With DFT (r2SCAN), we obtain for PrAsS (Pnma) an interband ε2 (3 eV) of 9.1 and an interband ε2 (5 eV) of 11.
Calculations on Ba5Ga2Ge (barium gallium germanide) (I4/mcm) with DFT (r2SCAN) yield a field gradient Vzz (Ga) of -6.21 ×10²¹ V/m², a field gradient's asymmetry (Ga) of 0.14, a quadrupole coupling size (Ga) of 25.7 MHz, a highest NQR line (Ga) of 12.9 MHz, a field gradient Vzz (Ge) of 2.74 ×10²¹ V/m² and a field gradient's asymmetry (Ge) of 0.00.
With DFT (r2SCAN), we obtain for Ni2IrPdSi2 (nickel iridium palladium silicide) (P4mm) a mean Bader charge (Ni) of -0.24 e, a mean Bader charge (Ir) of -0.87 e, a mean Bader charge (Pd) of -0.35 e and a mean Bader charge (Si) of 0.85 e.
With r2SCAN+rVV10, we obtain for Ti3VSe8 (R-3m) a states at the Fermi level of 0.32 per eV per atom.
With DFT (r2SCAN), we obtain for W2Be17 intermetallic (R-3m) a unscreened plasma energy of free electrons of 4.13 eV, a least unscreened plasma energy over polarisations of 4.08 eV, a lowest plasmon of 20.77 eV, a sunlight absorbed by an opaque piece of 43 %, a daylight through a 10 nm film of 31 % and a width of hyperbolic range of 0.00 eV.
Calculations on TaPt12Al3 intermetallic (P4/mmm) with DFT (r2SCAN) yield an elastic constant (C11) of 360 GPa, an elastic constant (C12) of 199 GPa, an elastic constant (C13) of 199 GPa, an elastic constant (C33) of 353 GPa, an elastic constant (C44) of 117 GPa and an elastic constant (C66) of 119 GPa.
Calculations on In2GeS (I-42d) with r2SCAN+rVV10 yield a shear modulus of 22.6 GPa, a Young's modulus of 59.6 GPa, a Poisson ratio of 0.32, a density of 5.07 g/cm³, a hydrostatic bulk modulus of 54.4 GPa and a universal anisotropy index of 1.0.
With r2SCAN+U+rVV10 shifted to the HSE06 gap, we obtain for Na2CdMnBr6 (sodium cadmium manganese bromide) (R3) an onset of direct absorption at 1 per μm of 4.03 eV, a calculated onset above band gap of 0.54 eV, an onset of direct absorption at 10 per μm of 4.35 eV, a direct absorption at 589 nm of 0.00 per μm and an efficiency of an ideal solar cell 0.5 μm thick by direct absorption of 0.1 %.
With DFT (r2SCAN), we obtain for RbYSe2O8 (P-3) a field gradient Vzz (Se) of -6.73 ×10²¹ V/m² and a field gradient's asymmetry (Se) of 0.00.
With DFT (r2SCAN), we obtain for ordered YNi2Sn0.5Ge1.5 (P-4m2) a plasma frequency of 4.87 eV, a rms Fermi velocity of 5.22 ×10⁵ m/s, a resistivity times mean free path of 11.5 ×10⁻¹⁶ Ω m², a lowest plasma frequency of 4.57 eV, a highest plasma frequency of 5.01 eV and a resistivity times mean free path along best axis of 10.4 ×10⁻¹⁶ Ω m².
Calculations on Hf4NiPt intermetallic (I422) with DFT (r2SCAN) yield a resistivity times mean free path along worst axis of 33.9 ×10⁻¹⁶ Ω m².
Calculations on Ca2TmPaO6 (calcium thulium protactinium oxide) (R3) with r2SCAN shifted to the HSE06 gap (remark: 4f levels left out) yield an onset of direct absorption at 1 per μm of 5.57 eV, a calculated onset above band gap of 0.16 eV, an onset of direct absorption at 10 per μm of 6.22 eV, a direct absorption at 589 nm of 0.00 per μm and an efficiency of an ideal solar cell 0.5 μm thick by direct absorption of 0.0 %.
Calculations on CaAg4Au intermetallic (F-43m) with DFT (r2SCAN) yield an interband ε2 (3 eV) of 4.6 and an interband ε2 (5 eV) of 2.9.
Calculations on NbCoRhPt intermetallic (Pmmm) with DFT (r2SCAN) yield a mean Bader basin volume (Nb) of 12.0 Å³, a mean Bader basin volume (Co) of 11.2 Å³, a mean Bader basin volume (Rh) of 15.5 Å³ and a mean Bader basin volume (Pt) of 18.1 Å³.
With r2SCAN+U, we obtain for SrCrO(AsO4) (C2/c) a calculated band gap of 1.80 eV.
Calculations on Cu5Sn2Te7 (copper tin telluride) (C2) with r2SCAN+rVV10 yield an elastic constant (C46) of 0.1 GPa.